DFT results

PET-MAD-S 1.6 (machine-learned potential) predicts that cubic BaTiF<sub>6</sub> (Fm-3m) has a lowest ω<sub>opt</sub>(Γ) (< 0 if imaginary) of -52.51 cm-1.
DFT (PBEsol) gives tetragonal Sr<sub>2</sub>PdLiN (P4/mmm) a lowest ω<sub>opt</sub>(Γ) (< 0 if imaginary) of 49.81 cm-1.
DFT (PBEsol) predicts that monoclinic CoSn (P2<sub>1</sub>/m) (remark: doubtful: it relaxed to a cell whose proportions differ from the given one's by over 8%) has a lowest ω<sub>opt</sub>(Γ) (< 0 if imaginary) of 121.7 cm-1.
rVV10 predicts that GaTe (R-3m) (+1.5% uniaxial strain along [11-20], other dimensions held) has a lowest ω<sub>opt</sub>(Γ) (< 0 if imaginary) of 43.88 cm-1.
PET-OMat-S (machine-learned potential) predicts that orthorhombic AgTaWMo (Cmm2) has a lowest ω<sub>opt</sub>(Γ) (< 0 if imaginary) of 26.20 cm-1.
r2SCAN+D3(BJ) predicts that TaWS2Se2 (P3m1) has a lowest ω<sub>opt</sub>(Γ) (< 0 if imaginary) of 21.01 cm-1.
r2SCAN meta-GGA predicts that TaS (P63/mmc) has a lowest ω<sub>opt</sub>(Γ) (< 0 if imaginary) of 101.6 cm-1.
DFT (PBEsol) gives tetragonal CaWO<sub>4</sub> (-1.5% uniaxial strain along [001]) a lowest ω<sub>opt</sub>(Γ) (< 0 if imaginary) of 79.81 cm-1.